Simulation summary

When ordered HgSe0.5Te0.5(100) surface (P-4m2, tetragonal) (thickness t = 20.2 Å) is calculated with DFT-HSE06, the valence band maximum below the vacuum level is 5.33 eV.
When Al8Ir2W (Immm, orthorhombic) is calculated with DFT-HSE06 (remark: doubtful: it includes the strain energy of another functional's geometry), the formation energy from the elements is -0.62 eV per atom.
We ran DFT-r2SCAN on a Co dopant on a Ge site in scheelite-type hafnium germanate (1 in every 8 substituted) and found that its net magnetic moment of the simulation cell (spin only) is 5 μB and its maximum site-projected spin moment is 3.134 μB.
We ran PET-OMAD-S (machine-learned potential) on a neutral Sn-on-Te antisite (7-fold site) in PdSnTe4 (P2/m) (24-atom cell, from the pure elements) and found that its defect formation energy is -0.17 eV.
When TiZrSe2Te2 (P2/m, monoclinic) is calculated with r2SCAN+D3(BJ), the length of lattice vector a is 6.507 Å, the b-axis length is 3.756 Å, the c is 6.543 Å, the D_calc is 5.743 g/cm^3, the nearest-neighbor distance averaged over all atoms is 2.665 Å and the conventional unit cell angle β is 92.99 °.
When CuCo2Zr3(110) surface (P4/mmm, tetragonal) (thickness t = 4.5 Å) is calculated with MACE-MPA-0 (machine-learned potential), the E_surf is 1.33 J/m2.
We ran SevenNet-l3i5 (machine-learned potential) on Mn4HfAs2(100) surface (P4_2/mnm, tetragonal) (thickness t = 6.9 Å) and found that its E_surf is 1.47 J/m2.
We ran DFT-HSE06 on a neutral Hf vacancy in Ti2Hf2MoC5 (R-3m) (40-atom cell) and found that its electronic density of states near the Fermi level (within about 0.4 eV) is 0.218 states/eV per atom.
We ran HSE06+D3 on an atomically thin sheet of ordered HfS1.5Te0.5 (Pm, monoclinic) (number of layers: 2) (remark: doubtful) and found that its conduction band minimum below the vacuum level is 4.85 eV.
When 6R-tantalum diselenide is calculated with DFT-r2SCAN, the electronic density of states near the Fermi level (within about 0.4 eV) is 0.531 states/eV per atom.
When Cr substituting for Mn in Sr2MnS2F2 (P-4m2) (1 in 4) is calculated with optB88-vdW, the net magnetic moment of the simulation cell (spin only) is 1 μB and the maximum site-projected spin moment is 4.059 μB.
We ran r2SCAN+SOC on the (10-10) surface of Hf2Zr3N4 (P-3m1) (11.1 Å film) and found that its E_vac − EF is 3.60 eV.
When a Hg dopant on a Zn site (site 3 of 3) in Mo2Zn3O9 (P2_1/m, monoclinic) (1 in every 6 substituted) is calculated with M06-SX, the calculated largest energy gap near the Fermi level is 4.834 eV and the calculated E_LUMO − E_HOMO is 4.834 eV.
We ran DFT-r2SCAN on ordered Ba0.5Sr1.5Zn(110) surface (P4mm, tetragonal) (thickness t = 8.3 Å) (remark: doubtful) and found that its electronic density of states near the Fermi level (within about 0.2 eV) is 1.024 states/eV per atom.
We ran AM05 on an Au dopant on a Cu site (site 1 of 2) in GaZnCu6 (P-6m2, hexagonal) (1 in every 18 substituted) (remark: doubtful: it includes the strain energy of another functional's geometry) and found that its substitution energy is 0.05 eV.
We ran TPSS on AlBNP(11-20) surface (P3m1, trigonal) (thickness t = 6.3 Å) and found that its valence band maximum below the vacuum level is 5.27 eV.